First-principles data

At the HSE06+D3(BJ) level, LuHBr (R-3m) shows a volume of 18 Å³/atom. According to PET-OMat-S+D3(BJ) (machine-learned potential), orthorhombic Zn4CdMgTe6 (Pmm2) has a volume of 30 Å³/atom. According to DFT-LDA, tetragonal Cu3RuTi4 (P4mm) has a density of states within about 0.2 eV of the Fermi level of 0.893 states/eV per atom. According to DSH, rhombohedral ordered In0.5Al0.5N (R-3m) ((0001) in-plane biaxial strain of +2.4%) has a calculated band gap of 2.7 eV. In the lab, In0.5Al0.5N (alloy, wurtzite, P63mc) shows an optical gap of 2.56 eV (film, sputtered on sapphire, degenerate n-type 10^20-10^21 cm-3, Burstein-Moss shifted). At the PET-OMAD-S (machine-learned potential) level, Mg3GeSe4 (I-42m) (remark: without LO-TO splitting) shows a highest zone-center phonon frequency of 270 cm-1. At the RPA@r2SCAN level, rhombohedral NbAlMg2O6 (R3) (remark: doubtful: it includes the strain energy of another functional's geometry) shows a formation energy of -3.0 eV/atom. At the SevenNet-0 (machine-learned potential) level, monoclinic CuMgKS2 (P2/c) (remark: without LO-TO splitting) shows a highest zone-center phonon frequency of 392 cm-1. According to MACE-MPA-0 (machine-learned potential), trigonal Sn2Cu2LaBa (P-3m1) (remark: without LO-TO splitting) has a highest zone-center phonon frequency of 153 cm-1. According to r²SCAN, GaAlNP (R3m) (+1% biaxial strain in the (0001) plane, other dimensions held) has a mean distance to the nearest neighbour of 2.043 Å, a shortest distance from Ga to its first shell of neighbours of 2.137 Å and a longest distance from Ga to its first shell of neighbours of 2.332 Å. At the DD-r2SCANH level, orthorhombic AlYO3 (Pnma) (-1.2% uniaxial strain parallel to [100]) shows a calculated band gap of 8.6 eV. At the r²SCAN level, tetragonal AgY2In (P4/mmm) shows a calculated band gap of 0.0 eV. At the GGA-PBEsol level, CsRb3Te4 (Pm) shows a volume of 39 Å³/atom. According to DFT-LDA, tetragonal ZnZr (P4/mmm) has a formation energy of -0.3 eV/atom. According to GGA-PBEsol, trigonal Al2BaC2 (P-3m1) has a formation energy of 0.0 eV/atom. At the GGA-PBEsol level, tetragonal InHfMg2 (P4/mmm) shows a lowest optical phonon at the zone centre (negative if imaginary) of 115.0 cm⁻¹, a resistivity from phonons at 300 K (in the basal plane) of 14.09 μΩ cm, a resistivity from phonons at 300 K (along c) of 15.47 μΩ cm, an electron-phonon coupling constant λ of 0.187 and an electrons' mean free path at 300 K of 13.28 nm. At the SevenNet-l3i5 (machine-learned potential) level, SnPb2SiO8 (Immm) (remark: doubtful: the cell is unstable against strain in DFT) shows a bulk modulus of 146 GPa. According to SevenNet-0+D3(BJ) (machine-learned potential), B3 BeS ((110) in-plane biaxial strain of -0.75%) has a volume of 14 Å³/atom. At the sX-LDA level, monoclinic Al2SrBa2As4 (C2/m) (constrained to the Ba2CaAl2As4 lattice) shows a calculated smallest direct gap of 0.496 eV. According to GGA-PBEsol, Zn6SeSTe4 (I222) has a mean electron effective mass of 0.06 m_e. At the r²SCAN level, Mg2Hg2S3Se (R3m) (remark: without LO-TO splitting) shows a highest zone-center phonon frequency of 362 cm-1. At the r2SCAN+SOC level, In4BP5 (R3m) shows a density of states within about 0.2 eV of the Fermi level of 0.028 states/eV per atom. At the GGA-PBEsol level, Rb2LaScS4 (P-3m1) shows an elastic constant C33 of 79.16 GPa, an elastic constant C44 of 25.22 GPa, a Poisson's ratio (Hill average) of 0.266, a longitudinal speed of sound in a polycrystal of 4.529 km/s, a transverse speed of sound in a polycrystal of 2.559 km/s and an elastic Debye temperature of 283.8 K. According to MACE-MPA-0 (machine-learned potential), monoclinic ordered Cs0.5Na0.5NbO3 (Pm) has a shear modulus (Hill average) of 21.76 GPa, a Young's modulus (Hill average) of 57.43 GPa, a Poisson's ratio (Hill average) of 0.320, a longitudinal speed of sound in a polycrystal of 4.279 km/s, a transverse speed of sound in a polycrystal of 2.204 km/s and an elastic Debye temperature of 290.2 K. At the PBEsol+SOC level, tetragonal YSm2Zn (P4mm) (constrained to the MgSm2Y lattice) shows a net magnetic moment of 3.3 μB/atom.